DFT results

With HSE06 hybrid DFT, we obtain for HgAgCuSiTe4 (I-4) (remark: doubtful: it includes the strain energy of another functional's geometry) an energy of mixing from Cu2HgSiTe4 and Ag2HgSiTe4 in the I-42m structure of 2.124 meV/atom.